{"compound": "Si(111) surface with each outermost Si atom capped by one F atom", "system": "surface Si atom (bonded to 3 Si, and to Cl of the adsorbate; 1.6 Å below the adsorbate-free surface's top heavy atom) beside reacted AlMe2Cl (turned into C2H6AlClF (with F from the slab, on Si)), surface coverage 0.87 nm⁻²", "method": "r2SCAN ΔSCF on r2SCAN+rVV10 geometries", "remark": "its lab check passed, but had no case like this; an idealized termination; other products may be lower", "Si 2p3/2 core ionization energy (relative to the vacuum level of the surface with no adsorbate, calibrated using one experimental peak) [eV]": 106.91, "ΔBE(Si 2p3/2) vs. the substrate peak [eV]": 0.92, "initial-state contribution to the Si 2p3/2 core-level shift relative to the substrate peak [eV]": 0.70, "core-hole screening contribution to the Si 2p3/2 BE shift relative to the substrate signal [eV]": 0.22}